{"compound": "TiYZr₆", "space_group": "#187", "method": "SCAN+rVV10", "average DOS within approximately ±0.2 eV of the Fermi level [states/eV per atom]": 0.729}
{"compound": "Mn₃Pb", "space_group": "#221", "method": "LDA", "remark": "not the ground state", "average DOS within approximately ±0.2 eV of the Fermi level [states/eV per atom]": 1.322, "average band velocity magnitude at EF [10⁵ m/s]": 1.876, "spin polarisation in the vicinity of the Fermi level [%]": 39.26, "largest local magnetic moment (spin contribution) [μB]": 1.755}
{"compound": "As₃NbSc₂", "space_group": "#139", "method": "PBEsol", "average DOS within approximately ±0.2 eV of the Fermi level [states/eV per atom]": 0.553}
{"compound": "Z-phase CrNNb", "system": "+1.6% biaxial strain in the (100) plane, other dimensions held", "method": "PBEsol", "average DOS within approximately ±0.2 eV of the Fermi level [states/eV per atom]": 0.387, "energy relative to the unstrained structure [meV/atom]": 11.21, "avg. in-plane stress (+ = tension) [GPa]": 10.24}